{"compound": "Al(C2H5)2(dmap) adsorbed on Al/Cu-terminated θ-CuAl2(101)", "system": "dmap: 1-dimethylamino-2-propoxide", "method": "rev-vdW-DF2", "remark": "this method missed its lab check on binding energies", "Gibbs adsorption energy within the harmonic approximation at 200 °C and 10 Pa [eV]": -0.16, "Gibbs adsorption energy within the harmonic approximation at 300 °C and 10 Pa [eV]": 0.13, "Gibbs adsorption energy within the harmonic approximation at 400 °C and 10 Pa [eV]": 0.42}
{"compound": "BH2OC(CH3)(CHC(CH3)(O))* on Rh(100)", "method": "rev-vdW-DF2", "remark": "this method missed its lab check on binding energies; a lower, chelated state may have been missed; some starts fell apart, so it may be short-lived", "Gibbs adsorption energy within the harmonic approximation at 200 °C and 10 Pa [eV]": -0.85, "Gibbs adsorption energy within the harmonic approximation at 300 °C and 10 Pa [eV]": -0.55, "Gibbs adsorption energy within the harmonic approximation at 400 °C and 10 Pa [eV]": -0.25}
{"compound": "Ni(iPr-dad)2 adsorbed on Al-terminated Ni2Al3(10-11)", "system": "iPr-dad: 1,4-diisopropyl-1,4-diazabutadiene", "method": "r2SCAN+rVV10//rev-vdW-DF2", "remark": "the same calculation in rev-vdW-DF2 missed its lab check on binding energies", "Gibbs adsorption energy within the harmonic approximation at 200 °C and 10 Pa [eV]": -1.16, "Gibbs adsorption energy within the harmonic approximation at 300 °C and 10 Pa [eV]": -0.85, "Gibbs adsorption energy within the harmonic approximation at 400 °C and 10 Pa [eV]": -0.54}
{"compound": "CH2CNH on Al/Ru-terminated RuAl(110)", "method": "RPBE//rev-vdW-DF2", "remark": "the same calculation in rev-vdW-DF2 missed its lab check on binding energies", "Gibbs adsorption energy within the harmonic approximation at 200 °C and 10 Pa [eV]": -0.16, "Gibbs adsorption energy within the harmonic approximation at 300 °C and 10 Pa [eV]": 0.12, "Gibbs adsorption energy within the harmonic approximation at 400 °C and 10 Pa [eV]": 0.40}